Compound & Theory & Interface energy E$_{int}$ [J m⁻²] \\
\hline
YB12 on SiGe(110) & DFT-r2SCAN & 1.33 \\
La$_{5}$Si$_{3}$/InAlAs$_{2}$(001) & DFT-r2SCAN & -1.36 \\
YGa2 on Ga2AsP(001) & DFT-r2SCAN & 0.27 \\
YZn/4H-SiC(0001) & DFT-r2SCAN & 1.43 \\
TiOs on 4H-SiC(000-1) & DFT-r2SCAN & 2.70 \\
HfNi2Si2 on Ge(110) & DFT-r2SCAN & 1.29 \\
Y3Si5 on Si(001), with segregated Ga & DFT-r2SCAN & 0.98 \\
PtGe/BAs(001) & DFT-r2SCAN & 0.49 \\
ScPd/Ga$_{2}$AsP(001) & DFT-r2SCAN & -0.10 \\
CoSi$_{2}$/Si(100), with segregated Ca & DFT-r2SCAN & 0.90 \\
CoGa$_{3}$/4H-SiC(0001) & DFT-r2SCAN & 1.70 \\
Sc$_{2}$Sb/InP(110) & DFT-r2SCAN & -1.00 \\
Nb/Cd$_{2}$SeTe(001) & DFT-r2SCAN & 0.19 \\
MoNi$_{4}$/InGaAs$_{2}$(110) & DFT-r2SCAN & 0.77 \\
VP on CdS(0001) & DFT-r2SCAN & 0.42 \\
AuCu on H-terminated diamond(110) & DFT-r2SCAN & 0.06 \\